DFT results

HSE06 run on calcium orthovanadate (Ca3V2O8) in C2/m, No. 12 finished: mean atomic volume = 13.1 Å³ per atom
r²SCAN+rVV10 run on LiBiS2 in R-3m finished: mean atomic volume = 21.2 Å³ per atom